DFT results

CH3/NH-terminated TiN(111), NH filling the next N layer, non-dissociative adsorption, θ = 1.08 nm⁻²; rev-vdW-DF2 (remark: an idealized termination; at best metastable, as a reacted form is lower in r2SCAN+rVV10; a bond of the surface opens); shortest bond from adsorbate C to surface N: 1.44 angstrom